DFT results

| Crystal | Space group | Case | Theory | Remark | Formation energy [eV] |
|---|---|---|---|---|---|
| hexagonal Co1 Ru1 Ta1 | P6_3/mmc, no. 194 | neutral point defect V_Co, 36-atom supercell, referenced to the pure elements | MACE-MPA-0 (machine-learned potential) | - | 1.12 |
| monoclinic Au6 La1 | C2/c, no. 15 | neutral point defect V_La, 28-atom host supercell, Au-rich regime | MACE-MPA-0 (machine-learned potential) | - | 0.82 |
| TaMo3Se6Te2 | Cm | neutral Te vacancy (next to 1 Mo and 2 Ta), 24-atom cell, from the pure elements | rev-vdW-DF2 | doubtful: it includes the strain energy of another functional's geometry | 1.81 |
| orthorhombic C2 Ge3 Si3 | Pmm2, no. 25 | neutral point defect V_Si (site 2 of 3), 32-atom supercell, referenced to the pure elements | r²SCAN | doubtful | 0.64 |